## HfTaN3 (Pnma)
r2SCAN meta-GGA results
mean atomic volume: 11 Å³/atom

## Zr$_{40}$Si$_{10}$N$_{19}$Cl (Cm), non-spin-polarized
r2SCAN meta-GGA results
ΔE$_f$: -1.4 eV per atom